Computed values

| formula | method | energy above hull [meV/atom] | cohesive energy [eV/atom] | density [g/cm³] | formation energy with spin-orbit coupling [eV/atom] |
|---|---|---|---|---|---|
| Ca₃Zn₃Te₂O₁₂ garnet | r2SCAN meta-GGA | 0.0 | 4.57 | 5.10 | -2.098 |